Computed values

| Crystal | Symmetry | Theory | Result | experimental value |
|---|---|---|---|---|
| monoclinic rubidium iridium niobium oxide RbIrNbO$_{6}$ | Cm, monoclinic | r2SCAN | density 5.63 g/cm³; energy above competing phases 23 meV/atom; cohesive energy 5.30 eV/atom | - |
| RbTlS2 | I4/mcm | r2SCAN | density 5.16 g/cm³; energy above competing phases 19 meV/atom; cohesive energy 2.96 eV/atom | - |
| rhombohedral Li$_{4}$Mg$_{2}$GaAl intermetallic | R3m, rhombohedral | r2SCAN | density 2.04 g/cm³; energy above competing phases 56 meV/atom; cohesive energy 2.17 eV/atom; states at Fermi level 0.23 per eV per atom | - |
| orthorhombic Fe$_{7}$Ni$_{5}$ intermetallic | Cmmm, orthorhombic | r2SCAN | density 8.29 g/cm³; energy above competing phases 55 meV/atom; cohesive energy 4.70 eV/atom; states at Fermi level 0.69 per eV per atom | - |
| Y4ON3 | R-3m | r2SCAN | density 5.94 g/cm³; cohesive energy 6.51 eV/atom; states at Fermi level 0.165 per eV per atom | - |
| monoclinic lead hafnium titanium oxide Pb$_{4}$Hf$_{3}$TiO$_{12}$ | Pm, monoclinic | r2SCAN | density 9.55 g/cm³; cohesive energy 6.16 eV/atom | - |
| trigonal copper tin telluride Cu$_{4}$Sn$_{11}$Te$_{13}$ | P-3m1, trigonal | r2SCAN | density 6.49 g/cm³; cohesive energy 3.07 eV/atom | - |
| TlNbO3 | R3m | r2SCAN | density 8.27 g/cm³; cohesive energy 5.67 eV/atom | - |
| NaCuAl2Te4 | I-4 | r2SCAN | density 4.42 g/cm³; energy above competing phases 55 meV/atom; cohesive energy 3.23 eV/atom | - |
| tetragonal bismuth tin selenide BiSnSe$_{2}$ | P4/mmm, tetragonal | r²SCAN+rVV10 | density 7.28 g/cm³; energy above competing phases 140 meV/atom; cohesive energy 3.14 eV/atom; states at Fermi level 0.57 per eV per atom | - |
| monoclinic scandium vanadate | P2/c, monoclinic | r2SCAN | density 4.34 g/cm³; energy above competing phases 57 meV/atom; cohesive energy 6.43 eV/atom | ScVO4 (I41/amd): density = 3600 kg/m³ |
| monoclinic lutetium tungstate | Pm, monoclinic | r2SCAN | density 4.60 g/cm³; energy above competing phases 63 meV/atom; cohesive energy 6.69 eV/atom | - |
| In7Te | Fm-3m | r2SCAN | density 6.91 g/cm³; energy above competing phases 98 meV/atom; cohesive energy 2.40 eV/atom; states at Fermi level 0.38 per eV per atom | - |
| trigonal rhenium hydride Re$_{3}$H | P-3m1, trigonal | r2SCAN | density 20.27 g/cm³; energy above competing phases 19 meV/atom; cohesive energy 6.22 eV/atom; states at Fermi level 0.46 per eV per atom | - |
| orthorhombic WBO$_{4}$ | Amm2, orthorhombic | r²SCAN+U | density 7.39 g/cm³; energy above competing phases 131 meV/atom | - |
| InSnSb9 | R3m | r²SCAN+rVV10 | density 6.72 g/cm³; energy above competing phases 36 meV/atom; cohesive energy 2.85 eV/atom; states at Fermi level 0.19 per eV per atom | - |
| Zr7B10S2 | P-3m1 | r2SCAN | density 6.03 g/cm³; energy above competing phases 27 meV/atom; cohesive energy 6.87 eV/atom; states at Fermi level 0.12 per eV per atom | - |
| tetragonal tungsten rhenium oxide WRe$_{2}$O$_{6}$ | P4$_{2}$/mnm, tetragonal | r2SCAN | density 11.07 g/cm³; energy above competing phases 160 meV/atom; cohesive energy 6.10 eV/atom; states at Fermi level 0.30 per eV per atom | - |
| rhombohedral tin bismuth antimonide SnBi$_{3}$Sb$_{6}$ | R3m, rhombohedral | r²SCAN+rVV10 | density 7.66 g/cm³; energy above competing phases 17 meV/atom; cohesive energy 2.78 eV/atom; states at Fermi level 0.30 per eV per atom | - |
| rhombohedral silver indium sulfide | R-3m, rhombohedral | r2SCAN | density 5.97 g/cm³; energy above competing phases 44 meV/atom; cohesive energy 3.33 eV/atom | AgInS2 (chalcopyrite, I-42d): density = 5 g/cm³ (low-temperature form) |
| TlHg3Cd3GeSb3Se12 | R3 | r²SCAN+rVV10 | density 6.11 g/cm³; energy above competing phases 30 meV/atom; cohesive energy 2.70 eV/atom | - |
| KDP-type ammonium dihydrogen arsenate | - | r2SCAN | density 2.36 g/cm³; energy above competing phases 34 meV/atom; cohesive energy 3.68 eV/atom | density = 2.311 g/cm³ (298 K) |
| hexagonal Hf$_{3}$AsSe$_{2}$ | P-62m, hexagonal | r²SCAN+rVV10 | density 11.01 g/cm³; energy above competing phases 23 meV/atom; cohesive energy 6.07 eV/atom; states at Fermi level 0.51 per eV per atom | - |
| cubic Ca$_{4}$TlPb$_{3}$ intermetallic | Im-3m, cubic | r2SCAN | density 6.87 g/cm³; energy above competing phases 11 meV/atom; cohesive energy 2.97 eV/atom; states at Fermi level 0.54 per eV per atom | - |
| tetragonal ordered In$_{0.5}$Al$_{0.5}$Sb | I-42d, tetragonal | r2SCAN | density 4.99 g/cm³; energy above competing phases 1 meV/atom | - |
| ThNi2Si2 | I4/mmm | r2SCAN | density 8.55 g/cm³; energy above competing phases 15 meV/atom; cohesive energy 5.76 eV/atom; states at Fermi level 0.50 per eV per atom | density = 8.49 g/cm³ (ThCr2Si2 type, X-ray density, X-ray diffraction) |
| tetragonal Lu$_{4}$SiSe$_{3}$ | I4/mmm, tetragonal | r2SCAN | density 8.87 g/cm³; energy above competing phases -36 meV/atom; cohesive energy 5.34 eV/atom; states at Fermi level 0.30 per eV per atom | - |
| Sc3Ti5C8 | R-3m | r2SCAN | density 4.44 g/cm³; energy above competing phases 126 meV/atom; cohesive energy 6.74 eV/atom; states at Fermi level 0.35 per eV per atom | - |
| rhombohedral copper cadmium scandium oxide CuCdScO$_{3}$ | R3m, rhombohedral | r²SCAN+rVV10 | density 5.72 g/cm³; energy above competing phases 107 meV/atom; cohesive energy 5.13 eV/atom | - |
| MgBe3O4 | Pmn21 | r2SCAN | density 3.03 g/cm³; energy above competing phases 77 meV/atom; cohesive energy 5.96 eV/atom | - |
| trigonal SrTl$_{2}$Sb$_{4}$Si$_{4}$O$_{20}$ | P-31m, trigonal | rev-vdW-DF2 | density 4.77 g/cm³ | - |
| ZnAs2Br2 | R-3m | rev-vdW-DF2 | density 4.84 g/cm³; energy above competing phases 54 meV/atom | - |